Computed values

PBEsol ΔSCF on r²SCAN+rVV10 geometries run on amorphous HfO₂ with 6.7 OH groups/nm², surface Hf atom (bonded to 7 O; 2.5 Å below the adsorbate-free surface's top heavy atom) beside intact adsorbed AlMe3, θ = 0.84 nm⁻² (remark: its lab check passed, but had no case like this; one small patch, and a learned potential made the glass; a bond of the surface opens; less sure for a transition metal in a compound) finished: ΔBE(Hf 4f7/2) vs. the substrate peak = 0.56 eV